DFT results

Formula & Space group & Case & Method & Surface energy [J/m2] \\
\hline
CuInO$_2$ (copper indium oxide) & R3m, #160 & (11$\bar{2}$0) surface, 7.0 Å film & PET-MAD-S 1.6 (machine-learned potential) & 0.82 \\